| formula | system | functional | remark | excess energy of the relaxed damaged cell over the undamaged cell following a recoil of 51.4 eV [eV] |
|---|---|---|---|---|
| HfO2 (hafnium oxide) | lattice Hf atom given an initial recoil energy, monoclinic baddeleyite structure, axes a < b < c, β = 99°, bonded to 7 O, 192-atom cell at 0 K, kicked along [-1 -0.09 0.02], 47° from pointing at a bonded neighbour, on a line that passes 0.8 Å from the O atom 3.5 Å ahead | r2SCAN molecular dynamics | not checked against measurements | 11.92 |